K3YSb2O6 in P-3m1 / r2SCAN shifted to the HSE06 gap / E_onset (direct absorption, α = 1/μm) 4.32 eV / calculated absorption onset relative to the band gap 0.45 eV / E_onset (direct absorption, α = 10/μm) 4.46 eV / direct absorption coefficient at 589 nm 0.00 per μm / maximum theoretical PV efficiency for a 0.5-micrometer-thick absorber (direct absorption only) 0.0 %
SiO2 in No. 180 / r2SCAN shifted to the HSE06 gap / E_onset (direct absorption, α = 1/μm) 9.23 eV / calculated absorption onset relative to the band gap 1.73 eV / E_onset (direct absorption, α = 10/μm) 9.54 eV / direct absorption coefficient at 589 nm 0.00 per μm / maximum theoretical PV efficiency for a 0.5-micrometer-thick absorber (direct absorption only) 0.0 %
C10H15AuClOP in No. 2 / r2SCAN+rVV10 shifted to the HSE06 gap / E_onset (direct absorption, α = 1/μm) 4.68 eV / calculated absorption onset relative to the band gap 0.07 eV / E_onset (direct absorption, α = 10/μm) 4.71 eV / direct absorption coefficient at 589 nm 0.00 per μm / maximum theoretical PV efficiency for a 0.5-micrometer-thick absorber (direct absorption only) 0.0 %
C40H32N2O4 in No. 2 / r2SCAN+rVV10 shifted to the HSE06 gap / E_onset (direct absorption, α = 1/μm) 4.90 eV / calculated absorption onset relative to the band gap 0.10 eV / E_onset (direct absorption, α = 10/μm) 5.00 eV / direct absorption coefficient at 589 nm 0.00 per μm / maximum theoretical PV efficiency for a 0.5-micrometer-thick absorber (direct absorption only) 0.0 %
Na2YVF8 in No. 65 / r2SCAN+U shifted to the HSE06 gap / E_onset (direct absorption, α = 1/μm) 7.16 eV / calculated absorption onset relative to the band gap 3.49 eV / E_onset (direct absorption, α = 10/μm) 7.22 eV / direct absorption coefficient at 589 nm 0.00 per μm / maximum theoretical PV efficiency for a 0.5-micrometer-thick absorber (direct absorption only) 0.0 %
FrRb2SiF7 in No. 127 / r2SCAN shifted to the HSE06 gap / E_onset (direct absorption, α = 1/μm) 7.68 eV / calculated absorption onset relative to the band gap 0.45 eV / E_onset (direct absorption, α = 10/μm) 9.79 eV / direct absorption coefficient at 589 nm 0.00 per μm / maximum theoretical PV efficiency for a 0.5-micrometer-thick absorber (direct absorption only) 0.0 %
SnCO3 in Pnma / r2SCAN shifted to the HSE06 gap / E_onset (direct absorption, α = 1/μm) 4.44 eV / calculated absorption onset relative to the band gap 0.74 eV / E_onset (direct absorption, α = 10/μm) 4.45 eV / direct absorption coefficient at 589 nm 0.00 per μm / maximum theoretical PV efficiency for a 0.5-micrometer-thick absorber (direct absorption only) 0.0 %
MnGaAlSe4 in No. 82 / r2SCAN+rVV10 shifted to the HSE06 gap / E_onset (direct absorption, α = 1/μm) 3.28 eV / calculated absorption onset relative to the band gap 0.17 eV / E_onset (direct absorption, α = 10/μm) 3.57 eV / direct absorption coefficient at 589 nm 0.00 per μm / maximum theoretical PV efficiency for a 0.5-micrometer-thick absorber (direct absorption only) 2.5 %
Pb2HgO2IBr in No. 8 / r2SCAN+rVV10 shifted to the HSE06 gap / E_onset (direct absorption, α = 1/μm) 3.36 eV / calculated absorption onset relative to the band gap 0.53 eV / E_onset (direct absorption, α = 10/μm) 3.75 eV / direct absorption coefficient at 589 nm 0.00 per μm / maximum theoretical PV efficiency for a 0.5-micrometer-thick absorber (direct absorption only) 1.7 %
Ca3Co3(AsO4)4 in No. 14 / r2SCAN+U shifted to the HSE06 gap / E_onset (direct absorption, α = 1/μm) 4.33 eV / calculated absorption onset relative to the band gap 0.13 eV / E_onset (direct absorption, α = 10/μm) 5.84 eV / direct absorption coefficient at 589 nm 0.00 per μm / maximum theoretical PV efficiency for a 0.5-micrometer-thick absorber (direct absorption only) 0.0 %
Ba2La2MgTi3O12 in R-3m / r2SCAN shifted to the HSE06 gap / E_onset (direct absorption, α = 1/μm) 4.05 eV / calculated absorption onset relative to the band gap 0.12 eV / E_onset (direct absorption, α = 10/μm) 4.37 eV / direct absorption coefficient at 589 nm 0.00 per μm / maximum theoretical PV efficiency for a 0.5-micrometer-thick absorber (direct absorption only) 0.0 %
C10H18Cl2CoN6 in No. 2 / r2SCAN+rVV10 shifted to the HSE06 gap / E_onset (direct absorption, α = 1/μm) 3.93 eV / calculated absorption onset relative to the band gap 0.01 eV / E_onset (direct absorption, α = 10/μm) 4.32 eV / direct absorption coefficient at 589 nm 0.00 per μm / maximum theoretical PV efficiency for a 0.5-micrometer-thick absorber (direct absorption only) 0.1 %